Computed values

Crystal	Symmetry	Theory	Heat of formation [eV atom⁻¹]
Li<sub>2</sub>Sn<sub>3</sub>PbTe<sub>6</sub>	C2/m	r²SCAN	-0.49
HfPdMn	I4mm	r²SCAN	-0.45
AlB<sub>3</sub>N<sub>2</sub>P<sub>2</sub>	Pmm2	r²SCAN	-0.40
ZrFeNi<sub>6</sub>	P4/mmm	PBEsol	-0.23